* hydroxylated α-cristobalite SiO2(101) with 4.9 single silanols per nm², etch step (*CH2)2(*O)SiF + H2O(g) → (*CH2)(*O)SiF(OH) + *CH3 (H2O breaking the Si-C back bond; CH2 in place of two of the site's O neighbours), in-plane supercell area: 1.63 nm2: r²SCAN+rVV10 ZPE correction to the activation energy from the adsorbed state -0.12 eV, ΔZPE of the transition state relative to the separated reactants -0.01 eV, ZPVE correction to the adsorption energy before reaction 0.11 eV, change in zero-point energy from the separated reactants to the product 0.11 eV
* Si(100)-(2×1), with one F on each dimer atom, etch step (*Ge)SiF3 → *GeF + SiF2(g) (SiF2 leaving; once the site has reacted with 2 F2; Ge in place of two of the site's Si neighbours), 1.18 nm² cell: r²SCAN+rVV10 (remark: other bonds change too; the saddle covers only part of the step) zero-point energy correction to the barrier height -0.07 eV
* clean Si0.5Ge0.5(001)-(2×1) surface, pseudomorphically strained to Si (−2.0% strain), reaction BH3(g) → BH2* + H* (dissociative adsorption) at the two atoms of one dimer (bare Ge and bare Ge), 2.36 nm² simulation cell: r²SCAN+rVV10 (remark: one random arrangement of the alloy) ZPE correction to the activation barrier, relative to the adsorbed state -0.05 eV, ZPE(TS) − ZPE(separated reactants) 0.04 eV, change in zero-point energy on adsorption, before reaction 0.09 eV, zero-point correction to ΔE_rxn, from the separated reactants to the product 0.06 eV